First-principles data

Crystal	Space group	System	Functional	Remark	Result
elementary step Al(acac)(CH3)2* → Al(acac)(CH3)* + CH3* on the molybdenum (321) surface	-	acac: acetylacetonate	harmonic transition-state theory on rev-vdW-DF2	this method missed its lab check on barriers	200 °C forward rate constant, log10(k/s⁻¹) 12.2; 300 °C forward rate constant, log10(k/s⁻¹) 12.5; 400 °C forward rate constant, log10(k/s⁻¹) 12.7; log10 k_b (s⁻¹ per site, unit coverages) at 300 °C 8.2
amorphous ternary oxide containing indium and zinc in a mole ratio of 5 to 1	-	O atom (bonded to 3 In at 2.03 to 2.08 Å), pristine, quenched model 3	LAK on r2SCAN geometries	such values missed their lab check; a learned potential made the glass	nuclear quadrupole coupling constant C_Q of ¹⁷O 4.95 MHz
In vacancy close to the interface between Al2O3 and the In-terminated InP(001) surface	-	depth 1.2 Å into InP from interface 1 (top cation-terminated InP(001)/Al2O3 interface), bonded to 2 O and 2 P	HSE	one site in one model	total spin moment in charge state -1 0.00 μB; shortest O-P distance across the vacancy in charge state -1 1.60 angstrom
monoclinic HfO2	P21/c	Sn on Hf's site next to Sr on Hf's site, charge -1, spin 1/2, about C1 symmetry, nucleus: Hf with 7 O at 2.04 to 2.21 Å, 2.17 Å from the atom with the most spin	DD-PBE0 on HSE06 geometries	this charge is never the stable one	∫(ρ↑ − ρ↓) dV over the atom's Voronoi cell -0.006 electrons
gas-phase oxidative addition of SiH2Cl2 to the Ir amidinate Ir(Me-amd)(CO) to give Ir(Me-amd)(SiH2Cl)Cl(CO)	-	Me-amd: N,N'-dimethylacetamidinate	ωB97X-D3(BJ)	-	silicon–chlorine distance across the broken bond in the product 3.59 angstrom; Si-Cl Mayer BO (cleaved bond, product) 0.04; Ir–Si internuclear separation for the product's new bond 2.27 angstrom; product Mayer bond order for the newly created Ir–Si bond 1.09; Ir–Cl internuclear separation for the product's new bond 2.31 angstrom; product Mayer bond order for the newly created Ir–Cl bond 0.84
AlN	-	Ge–vacancy defect pair (GeAl–VAl), charge 0, spin 1, about C1 symmetry, nucleus: N with 3 Al at 1.87 to 1.88 Å, with the most spin	HSE	-	p contribution to the site's PAW-sphere spin magnetisation 0.508 electrons
GaN	-	Mn–O defect pair (MnGa–ON), charge 0, spin 5/2, about Cs symmetry, nucleus: O with 3 Ga at 1.97 to 1.98 Å and 1 Mn at 2.16 Å, part of the defect, 2.16 Å from the atom with the most spin	DD-PBE0 on HSE06 geometries	-	isotropic hyperfine parameter a for ¹⁷O -7.40 MHz; anisotropic ¹⁷O hyperfine coupling constant b (A∥ = a + 2b) -0.88 MHz; ¹⁷O nuclear quadrupole coupling e²Qq/h 2.94 MHz; ∫(ρ↑ − ρ↓) dV over the atom's Voronoi cell 0.071 electrons
NbSi2	P6222	Cr interstitial (Cr(i))	optB86b-vdW on r2SCAN geometries	not checked against measurements	heat of solution of Cr from bulk chromium 2.62 eV